We ran r²SCAN+rVV10 on Ta₃Ir₃Bi₂ [R3m] and found that its calculated VBM–CBM gap is 0.00 eV.